{"compound": "NH2 adsorbed on bare Au(111)", "system": "coverage 0.86 per nm², intact", "method": "r2SCAN+rVV10", "remark": "this method missed its lab check; the real surface's reconstruction is left out", "binding energy to the surface (negative if bound) [eV]": -1.75}
{"compound": "amorphous indium gallium zinc oxide with an atomic ratio of In:Ga:Zn = 1:1:4", "system": "Zn atom (bonded to 4 O; to 5 O without the defect; 2.54 Å from the defect) at interstitial H (charge +1; as a hydroxyl; nearest metals Zn at 2.3 Å, Ga at 2.4 Å, Zn at 2.5 Å, Ga at 2.6 Å and Zn at 3.1 Å)", "method": "r2SCAN", "remark": "not checked against measurements; a learned potential made the glass; includes a lasting rearrangement of the glass; without the cell's charged background, about 0.2 eV higher per unit of positive charge; with the core hole its sign may differ", "Zn 1s binding energy shift without final-state effects, relative to the Zn average in the defect-free film [eV]": 0.27, "initial-state contribution to the Zn 1s binding energy shift, referenced to the same atom with no defect present [eV]": 0.16}